First-principles data

Compound, Functional, Remark, Result
"cubic CdTe(100)/tetragonal CdZnTe₂(001) [zincblende (100)] interface, fit 4", r2SCAN+rVV10, not checked against measurements, Ev(CdTe) - Ev(CdZnTe₂) -0.13 eV; Ec(CdTe) - Ec(CdZnTe₂) -0.32 eV
SiO₂(100) [P4₁2₁2]/cubic ZnSe(110) interface, r2SCAN+rVV10 with HSE06 band edges, -, Ev(SiO₂) - Ev(ZnSe) -2.35 eV; Ec(SiO₂) - Ec(ZnSe) 2.86 eV
P-3m1 ZrS2(0001) on R3m Ga3PO7(11-20), r2SCAN+rVV10 with HSE06 band edges, -, Ev(ZrS₂) - Ev(Ga₃PO₇) 2.36 eV; Ec(ZrS₂) - Ec(Ga₃PO₇) -1.44 eV
orthorhombic LaOS(110)/trigonal La₂O₂Se(0001) interface, r2SCAN+rVV10 with HSE06 band edges, -, Ev(LaOS) - Ev(La₂O₂Se) 0.54 eV; Ec(LaOS) - Ec(La₂O₂Se) -0.21 eV